Computed values

## CaVSi₂O₆ (No. 15), for T = 300 K
r²SCAN+U results
median free path (heat carriers): 24 nm
median speed (heat carriers): 3.7 km/s
median lifetime (heat carriers): 5.7 ps

## Al2SeO6 (Pnnm), at 600 K
r²SCAN results
median free path (heat carriers): 24 nm
median speed (heat carriers): 4.5 km/s
median lifetime (heat carriers): 4.5 ps

## SrVTeO6 (P312), at 600 K
r²SCAN results
median free path (heat carriers): 8.2 nm
median speed (heat carriers): 3.1 km/s
median lifetime (heat carriers): 2.5 ps

## tau-Co₂₃B₆, for T = 600 K
r²SCAN results
median free path (heat carriers): 14 nm
median speed (heat carriers): 3.0 km/s
median lifetime (heat carriers): 4.8 ps

## Ba₂Hf₃O₈ (No. 12), for T = 300 K
r²SCAN results
median free path (heat carriers): 57 nm
median speed (heat carriers): 2.3 km/s
median lifetime (heat carriers): 20 ps

## Bi₃(TeO₆)(BO₃) (No. 173), for T = 300 K
r²SCAN results
median free path (heat carriers): 38 nm
median speed (heat carriers): 2.0 km/s
median lifetime (heat carriers): 15 ps

## ZnIn₂O₄ (No. 62), for T = 600 K
r²SCAN results
median free path (heat carriers): 12 nm
median speed (heat carriers): 2.5 km/s
median lifetime (heat carriers): 4.9 ps

## SrLu2O4 (Cmcm), at 300 K
r²SCAN results
median free path (heat carriers): 28 nm
median speed (heat carriers): 2.5 km/s
median lifetime (heat carriers): 11 ps

## Mn₂Al₃ (No. 213), for T = 300 K
r²SCAN results
median free path (heat carriers): 24 nm
median speed (heat carriers): 3.4 km/s
median lifetime (heat carriers): 5.8 ps

## Y₂OS₂ (No. 14), for T = 300 K
r²SCAN results
median free path (heat carriers): 36 nm
median speed (heat carriers): 2.9 km/s
median lifetime (heat carriers): 11 ps

## Ti₂Pt₂InSb (No. 122), for T = 600 K
r²SCAN results
median free path (heat carriers): 69 nm
median speed (heat carriers): 2.4 km/s
median lifetime (heat carriers): 20 ps

## NiSeS (No. 198), for T = 300 K
r²SCAN results
median free path (heat carriers): 41 nm
median speed (heat carriers): 3.0 km/s
median lifetime (heat carriers): 12 ps